According to r2SCAN, orthorhombic Hg3GeS2Se2 [Cmmm] (remark: doubtful: two programs disagree under PBEsol) has an Im(ñ) at 589 nm of 1.885.